DFT results

1. atomic H adsorbed on Si-terminated NbSi2(10-12) precovered with 16.3 F per nm², 1.53 nm² cell: rev-vdW-DF2 (remark: the surface itself rearranges; an adsorbed state may be short-lived; the layer has a lower arrangement that the search missed; may include a further rebuilding of the surface) minimum adsorbate–surface H–Nb distance 1.89 Å